First-principles data

The Au interstitial in sapphire (aluminium oxide) (charge 0, spin 1/2, about C1 symmetry, nucleus: O with 4 Al at 1.84 to 2.10 Å, 2.68 Å from the atom with the most spin) was studied in PBEsol on HSE06 geometries (remark: this charge is never the stable one), where its isotropic ¹⁷O HFCC equals -43.2 MHz, its anisotropic ¹⁷O hyperfine coupling constant b (A∥ = a + 2b) equals -3.51 MHz, its e²qQ/h for ¹⁷O equals 2.02 MHz and its Voronoi spin population of the atom equals 0.027 electrons.